{"compound": "As2IrNiSe2", "space_group": "Pc", "method": "DFT (r2SCAN)", "largest atomic moment [μB]": 0.71, "lead of parallel spins over the best other order [meV per magnetic atom]": -14}
{"compound": "gallium(III) arsenide (GaAs)", "space_group": "P31m", "method": "r2SCAN+rVV10", "bulk modulus [GPa]": 67, "experimental value": "GaAs (F-43m): bulk modulus 75.5 GPa"}
{"compound": "tungsten triboride (WB3)", "space_group": "P6_3/mmc", "system": "(11-24)-oriented surface", "method": "DFT (r2SCAN)", "work function [eV]": 4.86}
{"compound": "Bi2S2Se", "space_group": "Pnma", "method": "r2SCAN+rVV10", "density [g/cm³]": 7.00, "energy above competing phases [meV/atom]": 13, "cohesive energy [eV/atom]": 3.23}
{"compound": "(0001)-oriented Al2PbS3 surface", "space_group": "P-3m1", "method": "DFT (r2SCAN)", "surface energy [J/m2]": 0.02}
{"compound": "Au8F48RuSb7", "space_group": "P-1", "method": "r2SCAN+rVV10", "density [g/cm³]": 6.04, "energy above competing phases [meV/atom]": 60, "cohesive energy [eV/atom]": 3.48}
{"compound": "N3TaZr", "space_group": "Cmcm", "method": "DFT (PBEsol)", "volume [Å³/atom]": 11.0}
{"compound": "AsGaSi", "space_group": "Pmn2_1", "method": "G0W0 with spin-orbit coupling", "calculated band gap [eV]": 1.56}